First-principles data

r2SCAN+rVV10 gives a two-dimensional (2D) nanosheet of Bi3SbGa2Te9 (space group Cm) (1-layer slab) (remark: doubtful) an ionization potential of 5.12 eV. In the lab, SnO2 (P42/mnm) shows an ionisation energy of 8.6 eV. DFT (r2SCAN) gives tetragonal rutile SnO2 (1 0 1) (slab thickness = 10.7 Å) an ionization potential of 7.52 eV. hybrid DFT (HSE06) predicts that a two-dimensional (2D) nanosheet of ordered Hf0.5Ti0.5S0.5Se1.5 has an ionization potential of 5.87 eV. SG4 predicts that FrRb2Br3 (10-10) (space group P-3m1) (slab thickness = 12.8 Å) has an ionization potential of 4.70 eV.